Simulation summary

## HgMgS₂ [R3̄m, rhombohedral]
HSE06 results
enthalpy of formation: -0.83 eV/atom

## Al₉NiPt₅ [P3m1, trigonal], V_Al[0] (site 1 of 9), 45-atom host supercell, chemical potentials taken from the elemental phases
HSE06 results
remark: doubtful: it includes the strain energy of another functional's geometry
formation energy: 2.64 eV

## CaCs₂SSe₃Zn₂ [Cm, monoclinic]
PBEsol results
atomic volume: 27.9 A^3/atom

## LaRuZn [P6̄2m, hexagonal], (101̄0) facet, 18.0 Å slab
PBEsol results
density of states within about 0.2 eV of the Fermi energy: 0.522 states/eV per atom